First-principles data

Cu at the Σ3 (112)[11̄0] symmetric tilt grain boundary of bcc W, 1 solute atom per 0.74 nm²; DFT (r2SCAN) (remark: this method missed its lab check); solute binding energy at the most stable site relative to a substitutional site in bulk W, negative if bound: -0.45 eV